{"formula": "shorted metal-ferroelectric-metal structure of Pca2_1 HfO₂(001) with W(110) as top and bottom electrodes", "case": "8 cation planes (abrupt, single domain), bcc tungsten strained to the film, P with respect to cubic fluorite, 1/2 O vacancy and 1/2 N addition per outermost cation at the top interface, P pointing toward the top interface", "xc": "r2SCAN+rVV10", "remark": "not checked against measurements", "out-of-plane polarization in the film's middle as a share of the bulk's [%]": 94}